Computed values

At the r2SCAN+U level, CuCrF6 [P312] shows a magnetic moment per atom of 0.12 Bohr magnetons per atom.